Simulation summary

La2Pd4Pt2Al (C2/m); r2SCAN meta-GGA; atomic volume: 19.0 Å3/atom